Within SCAN+rVV10, tetragonal Mg4ZnS5 (space group I-4m2) is found to have an average volume per atom of 22 Å^3/atom.